Simulation summary

Formula & Symmetry & experimental value & Functional & Result \\
\hline
Fe3 Nb2 Ru1 & P63/mmc & - & r²SCAN & EFG tensor eigenvalue V_zz for Ru 0.40 ×10²¹ V/m²; EFG asymmetry (Ru) 0.00; modulus of the ruthenium nuclear quadrupole coupling e²Qq/h 4.43 MHz; highest-frequency Ru NQR line 1.33 MHz \\
B36 C1 Ca2 Si9 & Cm & - & r²SCAN & Ca 3d PDOS at E_F (states/eV/Ca atom) 0.094; Si 3p PDOS at E_F (states/eV/Si atom) 0.51; B 2p PDOS at E_F (states/eV/B atom) 0.17; C 2p PDOS at E_F (states/eV/C atom) 0.40 \\
Al1 Co1 Ga1 Rh1 & F-43m & - & r²SCAN & distance between the nearest cobalt and aluminum atoms 2.54 Å; distance between the nearest cobalt and gallium atoms 2.54 Å; distance between the nearest rhodium and gallium atoms 2.54 Å \\
K1 S4 Sn1 & P21/c & density 2.95 g/cm³ (monoclinic, X-ray) & r2SCAN+rVV10 & E_hull 0.0 meV per atom; cohesive energy 3.48 eV atom⁻¹; volumetric mass density 2.97 g/cm³; E_form (SOC) -0.700 eV atom⁻¹ \\
Mg2Zr3NiIr2Al & Amm2 & - & r²SCAN & ρλ product along the least favorable axis 30.6 ×10⁻¹⁶ Ω m² \\
K1 La1 Se4 Si1 & P21 & - & r2SCAN+rVV10 & elastic constant C11 53.4 GPa; elastic constant C12 13.9 GPa; elastic constant C13 13.9 GPa; elastic constant C22 49.8 GPa; elastic constant C23 10.1 GPa; elastic constant C33 36.6 GPa \\
K2C4O2S2·2H2O & P21/c & - & r2SCAN+rVV10 & electron band mass 0.66 m₀ \\
Bi1 Cu2 F8 Rb1 & I422 & - & r²SCAN & m_n* parallel to the (001) plane 7.1 m₀; electron effective mass along the c axis 45 m₀ \\
Mo1 O6 Sr2 Zn1 & I4/m & - & r²SCAN & average partial charge on strontium by Bader partitioning 1.65 e; average partial charge on zinc by Bader partitioning 1.40 e; average partial charge on molybdenum by Bader partitioning 2.85 e; average partial charge on oxygen by Bader partitioning -1.26 e \\
Ga3 Mn1 Pt12 & P4/mmm & - & r²SCAN & volume per atom 15 Å³ per atom \\
Ga2 Nb2 Ti3 & R-3m & - & r²SCAN & distance between the nearest titanium and gallium atoms 2.66 Å; distance between the nearest niobium and gallium atoms 2.74 Å; distance between the nearest titanium and niobium atoms 2.77 Å \\
Ag1 Au2 F8 Tl1 & I-4 & - & r²SCAN & calculated E_g (direct) 1.85 eV; calculated E_gap with SO coupling 1.75 eV \\